First-principles data

## Mo1 Si3 Ti4 (space group Cmmm, No. 65), at 2 GPa
PBEsol+DMFT results
largest long-lived d-shell local moment in the paramagnetic state: 0.167 μB
maximum equal-time d-shell moment: 1.681 μB
mass enhancement m*/m: 1.175

## Ni2AgCu5 (space group Pmm2), -2% uniaxial strain along [100]
r²SCAN results
unit-cell edge length a: 2.547 Å
cell parameter along the b axis: 3.547 Å
unit-cell parameter c: 10.47 Å
crystallographic density D$_{x}$: 9.535 g cm⁻³
average nearest-neighbor distance: 2.488 Å
shortest Ag–neighbor distance in the first coordination shell: 2.547 Å

## Co2 Cu7 (space group P$\bar{3}$1m, No. 162)
LDA results
magnetization M: 0.3 Bohr magnetons per atom

## In1 Nb2 Pd1 V2 (space group Cmm2, No. 35), -2.4% uniaxial strain along [010], other dimensions held
PBEsol results
density of states N(E) averaged over approximately E$_{F}$ ± 0.4 eV: 0.807 states/eV per atom
energy difference ΔE with respect to the unstrained lattice: 9.008 meV/atom
applied uniaxial stress (σ > 0 for tension): -7.287 GPa

## Al1 N1 Nb1 (space group P4/nmm, No. 129)
MACE-MPA-0 (machine-learned potential) results
remark: without LO-TO splitting
highest-frequency Γ mode without LO–TO splitting: 563 cm-1

## Ag2 Ge1 S3 (space group Cc, No. 9)
SOGGA results
remark: doubtful: the gap is so narrow that the bands may be inverted
electron effective mass m*: 0.08 m_0

## Rh1 Sn1 Ta4 (space group I422, No. 97)
HSE06 results
remark: without LO-TO splitting
highest-frequency Γ mode without LO–TO splitting: 295 cm-1

## H8 N2 S2 Sn4 (space group C2/c, No. 15), +2% biaxial strain in the (001) plane, other dimensions held
HSE06 results
calculated smallest valence-to-conduction band gap at the same k-point: 2.906 eV

## Au2 Bi1 Cu2 Sn1 (space group Fmm2, No. 42)
r²SCAN results
calculated E$_{gap}$: 0.0 eV

## Cd3 Hg2 S3 Te2 (space group I$\bar{4}$m2, No. 119)
Stillinger-Weber (force field) results
atomic volume: 28 A^3/atom

## C$_{12}$H$_{10}$Cl$_{2}$HgN$_{2}$O$_{4}$ (space group P$\bar{1}$, No. 2), at 0.5 GPa
r2SCAN+D3(BJ)-ATM results
electron effective mass m*: 4.97 m_0

## C$_{5}$H$_{5}$N$_{3}$O (space group P$\bar{1}$, No. 2), at 4 GPa
MACE-MPA-0+D3(BJ) (machine-learned potential) results
remark: without LO-TO splitting
highest-frequency Γ mode without LO–TO splitting: 3530 cm-1

## CH$_{3}$N$_{3}$O$_{2}$Se (space group P$\bar{1}$, No. 2)
rVV10 results
Voigt–Reuss–Hill shear modulus: 6.88 GPa
polycrystalline Young's modulus (Hill): 18.10 GPa
polycrystalline Poisson's ratio ν (Hill average): 0.315

## Al1 Au3 Ga4 Sr2 (space group P$\bar{4}$m2, No. 115)
WC results
density of states N(E) averaged over approximately E$_{F}$ ± 0.2 eV: 0.427 states/eV per atom

## SiSeS (space group P-4m2), on the lattice of GeSeS
HSE06+D3(BJ) results
calculated E$_{gap}$: 1.4 eV

## Mg2PbS3 (space group P-3m1)
MACE-MPA-0 (machine-learned potential) results
bulk elastic modulus: 65 GPa

## Ag2 Nb1 O4 Tl1 (space group I$\bar{4}$2m, No. 121), on the lattice of Na2TlNbO4
MS-PBEl results
calculated smallest valence-to-conduction band gap at the same k-point: 2.343 eV

## Nb2IrGa3 (space group R-3m)
HSEsol results
calculated E$_{gap}$: 0.0 eV

## ordered SnSe$_{0.5}$Te$_{0.5}$, two-dimensional structure, +1% biaxial strain in its plane
vdW-DF3-opt2 results
ionization energy: 4.6 eV

## Br4 C1 N2 S3 (space group Pna2$_{1}$, No. 33), at 3 GPa
r2SCAN+D4 results
atomic volume: 21 A^3/atom

## Co1 Ni2 Si3 V3 (space group P3m1, No. 156)
SevenNet-0 (machine-learned potential) results
atomic volume: 14 A^3/atom

## Nb1 S1 Se5 Sn2 (space group P3m1, No. 156)
LDA results
calculated E$_{gap}$: 0.0 eV

## Ga2 Ni12 Ta1 V1 (space group I4/mmm, No. 139)
MACE-MPA-0 (machine-learned potential) results
atomic volume: 12 A^3/atom

## Nb1 S5 Ta1 (space group P4/nmm, No. 129)
r²SCAN results
remark: doubtful: it relaxed to a cell whose proportions differ from the given one's by over 8%
atomic volume: 27 A^3/atom